DFT results

Pt2AgGa2 in P4/mbm, (100) facet, 11.1 Å thick film / TASK / density of electronic states g(E) within roughly 0.2 eV on either side of the Fermi level 0.256 states/eV per atom
Sr2OTe in Cmcm, (110) surface, 16.2 Å film / vdW-DF-cx / E_vac − E_CBM 2.81 eV
RbVO3 in Pbcm, (010) surface, 22.6 Å film / BLYP / ionisation energy 5.75 eV
indium(I) sulfide (In2S) in P31m, (10-10) facet, 22.8 Å thick film / DFT-PBEsol / γ_surf 0.40 J m-2
MgFe2 in P63/mmc, (10-10) surface, 12.4 Å film / DFT-PBEsol / density of electronic states g(E) within roughly 0.2 eV on either side of the Fermi level 0.974 states/eV per atom / near-EF spin polarization -16.80 % / largest atomic spin magnetic moment 2.427 μB
LiLaSn2 in Cmcm, lutetium incorporated on the lanthanum sublattice, 25% Lu doping / PBEsol+D3(BJ) (remark: doubtful: the cells may differ in a second way, such as a distortion that only some of them made, so their differences needn't come from the stated change) / density of electronic states g(E) within roughly 0.4 eV on either side of the Fermi level 0.299 states/eV per atom
Sr2PdCuAs2 in P-6m2, lanthanum incorporated on the strontium sublattice, 1 out of 8 / r2SCAN+rVV10 (remark: doubtful) / density of electronic states g(E) within roughly 0.4 eV on either side of the Fermi level 0.183 states/eV per atom
Cd5HgS3Se3 in Cm, neutral selenium vacancy defect (site 3 of 3), relative to the pure elements, supercell of 36 atoms / r2SCAN+SOC (remark: doubtful: it includes the strain energy of another functional's geometry) / E_f 3.10 eV
ordered Sn0.5Ge0.5S0.5Se0.5 in P21/m, nanosheet, thickness 1 layer / DFT (LDA) / ionisation energy 4.97 eV
ZrTi4Ir in C2/m / HSE03 / density of electronic states g(E) within roughly 0.2 eV on either side of the Fermi level 0.701 states/eV per atom
Fe4Pt2Pd2Ni, (100)-cut slab, thickness: approx. 11 Å, indexing: ordered cell / DFT-HSE06 / net spin moment 1.75 μ_B/atom
Na3Ca3AlP4 in P63mc, neutral phosphorus self-interstitial, supercell size: 44 atoms / DFT-r2SCAN / largest host-atom relaxation distance 1.031 Å